DFT results

| Crystal | Space group | Case | Theory | Surface energy [J/m2] |
|---|---|---|---|---|
| Zn3S2Se(10-10) | No. 157 | 11.5 Å film | r2SCAN | 0.42 |